DFT results

ordered InAs₀.₈₇₅Sb₀.₁₂₅ [#115] / DFT-HSE06 / ΔE_f: -0.34 eV/atom